Computed values

r2SCAN+rVV10 shifted to the HSE06 gap run on monoclinic Cs3PrTm2Se6 in C2/m (remark: 4f levels left out) finished: direct-transition absorption onset at α = 1 × 10⁴ cm⁻¹ = 3.25 eV, theoretical E_onset − Eg = 0.68 eV, direct-transition absorption onset at α = 10 × 10⁴ cm⁻¹ = 3.37 eV, absorption coefficient at 589 nm from direct transitions = 0.00 per μm, limiting efficiency of a 0.5-micrometre-thick solar cell based on the direct absorption spectrum = 2.2 %
r2SCAN shifted to the HSE06 gap run on orthorhombic LiNdGeO4 in Pbcn (remark: 4f levels left out) finished: direct-transition absorption onset at α = 1 × 10⁴ cm⁻¹ = 6.19 eV, theoretical E_onset − Eg = 0.09 eV, direct-transition absorption onset at α = 10 × 10⁴ cm⁻¹ = 6.71 eV, absorption coefficient at 589 nm from direct transitions = 0.00 per μm, limiting efficiency of a 0.5-micrometre-thick solar cell based on the direct absorption spectrum = 0.0 %
r2SCAN+rVV10 shifted to the HSE06 gap run on C16H13BrO2S in P-1 finished: direct-transition absorption onset at α = 1 × 10⁴ cm⁻¹ = 3.51 eV, theoretical E_onset − Eg = 0.11 eV, direct-transition absorption onset at α = 10 × 10⁴ cm⁻¹ = 3.55 eV, absorption coefficient at 589 nm from direct transitions = 0.00 per μm, limiting efficiency of a 0.5-micrometre-thick solar cell based on the direct absorption spectrum = 1.3 %
r2SCAN shifted to the HSE06 gap run on CsK2ZnH5 in I4/mcm finished: direct-transition absorption onset at α = 1 × 10⁴ cm⁻¹ = 4.07 eV, theoretical E_onset − Eg = 0.11 eV, direct-transition absorption onset at α = 10 × 10⁴ cm⁻¹ = 5.16 eV, absorption coefficient at 589 nm from direct transitions = 0.00 per μm, limiting efficiency of a 0.5-micrometre-thick solar cell based on the direct absorption spectrum = 0.0 %
r2SCAN shifted to the HSE06 gap run on strontium sulfoapatite (Sr10(PO4)6S) finished: direct-transition absorption onset at α = 1 × 10⁴ cm⁻¹ = 5.32 eV, theoretical E_onset − Eg = 0.61 eV, direct-transition absorption onset at α = 10 × 10⁴ cm⁻¹ = 5.45 eV, absorption coefficient at 589 nm from direct transitions = 0.00 per μm, limiting efficiency of a 0.5-micrometre-thick solar cell based on the direct absorption spectrum = 0.0 %
r2SCAN shifted to the HSE06 gap run on orthorhombic Ba2H3F in Pmc21 finished: direct-transition absorption onset at α = 1 × 10⁴ cm⁻¹ = 4.81 eV, theoretical E_onset − Eg = 0.14 eV, direct-transition absorption onset at α = 10 × 10⁴ cm⁻¹ = 4.96 eV, absorption coefficient at 589 nm from direct transitions = 0.00 per μm, limiting efficiency of a 0.5-micrometre-thick solar cell based on the direct absorption spectrum = 0.0 %
r2SCAN+U shifted to the HSE06 gap run on monoclinic BaCoTaO5 in C2/c finished: direct-transition absorption onset at α = 1 × 10⁴ cm⁻¹ = 2.81 eV, theoretical E_onset − Eg = 0.09 eV, direct-transition absorption onset at α = 10 × 10⁴ cm⁻¹ = 3.38 eV, absorption coefficient at 589 nm from direct transitions = 0.00 per μm, limiting efficiency of a 0.5-micrometre-thick solar cell based on the direct absorption spectrum = 6.2 %
r2SCAN shifted to the HSE06 gap run on monoclinic Na3TbDy2O6 in C2/m (remark: 4f levels left out) finished: direct-transition absorption onset at α = 1 × 10⁴ cm⁻¹ = 5.82 eV, theoretical E_onset − Eg = 0.00 eV, direct-transition absorption onset at α = 10 × 10⁴ cm⁻¹ = 6.24 eV, absorption coefficient at 589 nm from direct transitions = 0.00 per μm, limiting efficiency of a 0.5-micrometre-thick solar cell based on the direct absorption spectrum = 0.0 %
r2SCAN+rVV10 shifted to the HSE06 gap run on triclinic C13H9ClN2O4 in P-1 finished: direct-transition absorption onset at α = 1 × 10⁴ cm⁻¹ = 3.24 eV, theoretical E_onset − Eg = 0.03 eV, direct-transition absorption onset at α = 10 × 10⁴ cm⁻¹ = 4.65 eV, absorption coefficient at 589 nm from direct transitions = 0.00 per μm, limiting efficiency of a 0.5-micrometre-thick solar cell based on the direct absorption spectrum = 1.8 %
r2SCAN shifted to the HSE06 gap with spin–orbit coupling run on AgBiF4 in I41md finished: direct-transition absorption onset at α = 1 × 10⁴ cm⁻¹ = 4.28 eV, theoretical E_onset − Eg = 0.18 eV, direct-transition absorption onset at α = 10 × 10⁴ cm⁻¹ = 4.56 eV, absorption coefficient at 589 nm from direct transitions = 0.00 per μm, limiting efficiency of a 0.5-micrometre-thick solar cell based on the direct absorption spectrum = 0.0 %
r2SCAN shifted to the HSE06 gap run on glaserite-type Cs1.5Na0.5MoO4 finished: direct-transition absorption onset at α = 1 × 10⁴ cm⁻¹ = 6.12 eV, theoretical E_onset − Eg = 0.03 eV, direct-transition absorption onset at α = 10 × 10⁴ cm⁻¹ = 6.18 eV, absorption coefficient at 589 nm from direct transitions = 0.00 per μm, limiting efficiency of a 0.5-micrometre-thick solar cell based on the direct absorption spectrum = 0.0 %
r2SCAN+U+rVV10 shifted to the HSE06 gap run on K3NaCo2Cl8 in P-3m1 finished: direct-transition absorption onset at α = 1 × 10⁴ cm⁻¹ = 4.61 eV, theoretical E_onset − Eg = 0.06 eV, direct-transition absorption onset at α = 10 × 10⁴ cm⁻¹ = 4.97 eV, absorption coefficient at 589 nm from direct transitions = 0.00 per μm, limiting efficiency of a 0.5-micrometre-thick solar cell based on the direct absorption spectrum = 0.0 %
r2SCAN+rVV10 shifted to the HSE06 gap run on β-GaBr2 finished: direct-transition absorption onset at α = 1 × 10⁴ cm⁻¹ = 4.32 eV, theoretical E_onset − Eg = 0.19 eV, direct-transition absorption onset at α = 10 × 10⁴ cm⁻¹ = 4.47 eV, absorption coefficient at 589 nm from direct transitions = 0.00 per μm, limiting efficiency of a 0.5-micrometre-thick solar cell based on the direct absorption spectrum = 0.0 %
r2SCAN+rVV10 shifted to the HSE06 gap run on rhombohedral Cs4NdAc3S8 in R-3m (remark: 4f levels left out) finished: direct-transition absorption onset at α = 1 × 10⁴ cm⁻¹ = 3.49 eV, theoretical E_onset − Eg = 0.09 eV, direct-transition absorption onset at α = 10 × 10⁴ cm⁻¹ = 3.79 eV, absorption coefficient at 589 nm from direct transitions = 0.00 per μm, limiting efficiency of a 0.5-micrometre-thick solar cell based on the direct absorption spectrum = 1.3 %
r2SCAN shifted to the HSE06 gap run on orthorhombic NaLiZnH4 in Cmcm finished: direct-transition absorption onset at α = 1 × 10⁴ cm⁻¹ = 5.12 eV, theoretical E_onset − Eg = 0.42 eV, direct-transition absorption onset at α = 10 × 10⁴ cm⁻¹ = 5.53 eV, absorption coefficient at 589 nm from direct transitions = 0.00 per μm, limiting efficiency of a 0.5-micrometre-thick solar cell based on the direct absorption spectrum = 0.0 %
r2SCAN shifted to the HSE06 gap run on orthorhombic ordered Ba0.5Sr0.5NpO3 in Cmmm finished: direct-transition absorption onset at α = 1 × 10⁴ cm⁻¹ = 3.48 eV, theoretical E_onset − Eg = 0.52 eV, direct-transition absorption onset at α = 10 × 10⁴ cm⁻¹ = 3.90 eV, absorption coefficient at 589 nm from direct transitions = 0.00 per μm, limiting efficiency of a 0.5-micrometre-thick solar cell based on the direct absorption spectrum = 1.1 %
r2SCAN+U shifted to the HSE06 gap run on triclinic Zn3Mn2Ta4O16 in P1 finished: direct-transition absorption onset at α = 1 × 10⁴ cm⁻¹ = 3.24 eV, theoretical E_onset − Eg = 0.09 eV, direct-transition absorption onset at α = 10 × 10⁴ cm⁻¹ = 3.98 eV, absorption coefficient at 589 nm from direct transitions = 0.00 per μm, limiting efficiency of a 0.5-micrometre-thick solar cell based on the direct absorption spectrum = 2.1 %
r2SCAN+rVV10 shifted to the HSE06 gap run on orthorhombic ordered AuBr0.25Cl0.75 in Cmm2 finished: direct-transition absorption onset at α = 1 × 10⁴ cm⁻¹ = 3.17 eV, theoretical E_onset − Eg = 0.40 eV, direct-transition absorption onset at α = 10 × 10⁴ cm⁻¹ = 3.77 eV, absorption coefficient at 589 nm from direct transitions = 0.00 per μm, limiting efficiency of a 0.5-micrometre-thick solar cell based on the direct absorption spectrum = 3.9 %
r2SCAN shifted to the HSE06 gap run on monoclinic RbHPO3F in P21/c finished: direct-transition absorption onset at α = 1 × 10⁴ cm⁻¹ = 7.95 eV, theoretical E_onset − Eg = 0.80 eV, direct-transition absorption onset at α = 10 × 10⁴ cm⁻¹ = 9.25 eV, absorption coefficient at 589 nm from direct transitions = 0.00 per μm, limiting efficiency of a 0.5-micrometre-thick solar cell based on the direct absorption spectrum = 0.0 %
r2SCAN shifted to the HSE06 gap with spin–orbit coupling run on monoclinic RbBi2(SeO3)F5 in P21/c finished: direct-transition absorption onset at α = 1 × 10⁴ cm⁻¹ = 3.99 eV, theoretical E_onset − Eg = 0.01 eV, direct-transition absorption onset at α = 10 × 10⁴ cm⁻¹ = 4.47 eV, absorption coefficient at 589 nm from direct transitions = 0.00 per μm, limiting efficiency of a 0.5-micrometre-thick solar cell based on the direct absorption spectrum = 0.0 %
r2SCAN shifted to the HSE06 gap run on rhombohedral NaPaN2 in R-3m finished: direct-transition absorption onset at α = 1 × 10⁴ cm⁻¹ = 3.94 eV, theoretical E_onset − Eg = 0.44 eV, direct-transition absorption onset at α = 10 × 10⁴ cm⁻¹ = 4.07 eV, absorption coefficient at 589 nm from direct transitions = 0.00 per μm, limiting efficiency of a 0.5-micrometre-thick solar cell based on the direct absorption spectrum = 0.1 %
r2SCAN shifted to the HSE06 gap run on orthorhombic RbNbB2O6 in Pmn21 finished: direct-transition absorption onset at α = 1 × 10⁴ cm⁻¹ = 5.47 eV, theoretical E_onset − Eg = 0.64 eV, direct-transition absorption onset at α = 10 × 10⁴ cm⁻¹ = 5.81 eV, absorption coefficient at 589 nm from direct transitions = 0.00 per μm, limiting efficiency of a 0.5-micrometre-thick solar cell based on the direct absorption spectrum = 0.0 %
r2SCAN shifted to the HSE06 gap run on K3VO3Se in R3c finished: direct-transition absorption onset at α = 1 × 10⁴ cm⁻¹ = 4.26 eV, theoretical E_onset − Eg = 0.00 eV, direct-transition absorption onset at α = 10 × 10⁴ cm⁻¹ = 4.30 eV, absorption coefficient at 589 nm from direct transitions = 0.00 per μm, limiting efficiency of a 0.5-micrometre-thick solar cell based on the direct absorption spectrum = 0.0 %
r2SCAN shifted to the HSE06 gap run on rhombohedral Ba2Mg(BO3)2 in R-3m finished: direct-transition absorption onset at α = 1 × 10⁴ cm⁻¹ = 7.21 eV, theoretical E_onset − Eg = 0.60 eV, direct-transition absorption onset at α = 10 × 10⁴ cm⁻¹ = 7.43 eV, absorption coefficient at 589 nm from direct transitions = 0.00 per μm, limiting efficiency of a 0.5-micrometre-thick solar cell based on the direct absorption spectrum = 0.0 %
r2SCAN+rVV10 shifted to the HSE06 gap run on tetragonal C8H8Br2CoN4 in I4122 finished: direct-transition absorption onset at α = 1 × 10⁴ cm⁻¹ = 3.73 eV, theoretical E_onset − Eg = 0.13 eV, direct-transition absorption onset at α = 10 × 10⁴ cm⁻¹ = 4.64 eV, absorption coefficient at 589 nm from direct transitions = 0.00 per μm, limiting efficiency of a 0.5-micrometre-thick solar cell based on the direct absorption spectrum = 0.3 %
r2SCAN+rVV10 shifted to the HSE06 gap run on monoclinic C14H8N2O4 in Pc finished: direct-transition absorption onset at α = 1 × 10⁴ cm⁻¹ = 3.86 eV, theoretical E_onset − Eg = 0.11 eV, direct-transition absorption onset at α = 10 × 10⁴ cm⁻¹ = 4.08 eV, absorption coefficient at 589 nm from direct transitions = 0.00 per μm, limiting efficiency of a 0.5-micrometre-thick solar cell based on the direct absorption spectrum = 0.2 %
r2SCAN shifted to the HSE06 gap with spin–orbit coupling run on Cs2KAt3 in P-3m1 finished: direct-transition absorption onset at α = 1 × 10⁴ cm⁻¹ = 3.22 eV, theoretical E_onset − Eg = 0.02 eV, direct-transition absorption onset at α = 10 × 10⁴ cm⁻¹ = 4.26 eV, absorption coefficient at 589 nm from direct transitions = 0.00 per μm, limiting efficiency of a 0.5-micrometre-thick solar cell based on the direct absorption spectrum = 2.6 %
r2SCAN shifted to the HSE06 gap with spin–orbit coupling run on orthorhombic BiMg2VO6 in Pnma finished: direct-transition absorption onset at α = 1 × 10⁴ cm⁻¹ = 4.52 eV, theoretical E_onset − Eg = 0.11 eV, direct-transition absorption onset at α = 10 × 10⁴ cm⁻¹ = 4.81 eV, absorption coefficient at 589 nm from direct transitions = 0.00 per μm, limiting efficiency of a 0.5-micrometre-thick solar cell based on the direct absorption spectrum = 0.0 %
r2SCAN+rVV10 shifted to the HSE06 gap run on orthorhombic FrCuThS3 in Cmcm finished: direct-transition absorption onset at α = 1 × 10⁴ cm⁻¹ = 3.31 eV, theoretical E_onset − Eg = 0.38 eV, direct-transition absorption onset at α = 10 × 10⁴ cm⁻¹ = 3.80 eV, absorption coefficient at 589 nm from direct transitions = 0.00 per μm, limiting efficiency of a 0.5-micrometre-thick solar cell based on the direct absorption spectrum = 2.1 %
r2SCAN+U+rVV10 shifted to the HSE06 gap run on Rb3MnBr5 in I4/mcm finished: direct-transition absorption onset at α = 1 × 10⁴ cm⁻¹ = 5.00 eV, theoretical E_onset − Eg = 0.14 eV, direct-transition absorption onset at α = 10 × 10⁴ cm⁻¹ = 5.16 eV, absorption coefficient at 589 nm from direct transitions = 0.00 per μm, limiting efficiency of a 0.5-micrometre-thick solar cell based on the direct absorption spectrum = 0.0 %
r2SCAN+rVV10 shifted to the HSE06 gap run on C14H18ClN3O4 in P-1 finished: direct-transition absorption onset at α = 1 × 10⁴ cm⁻¹ = 3.11 eV, theoretical E_onset − Eg = 0.00 eV, direct-transition absorption onset at α = 10 × 10⁴ cm⁻¹ = 3.11 eV, absorption coefficient at 589 nm from direct transitions = 0.00 per μm, limiting efficiency of a 0.5-micrometre-thick solar cell based on the direct absorption spectrum = 3.3 %
r2SCAN+rVV10 shifted to the HSE06 gap run on C10H14N2O6S2 in P21/c finished: direct-transition absorption onset at α = 1 × 10⁴ cm⁻¹ = 3.74 eV, theoretical E_onset − Eg = 0.00 eV, direct-transition absorption onset at α = 10 × 10⁴ cm⁻¹ = 3.88 eV, absorption coefficient at 589 nm from direct transitions = 0.00 per μm, limiting efficiency of a 0.5-micrometre-thick solar cell based on the direct absorption spectrum = 0.4 %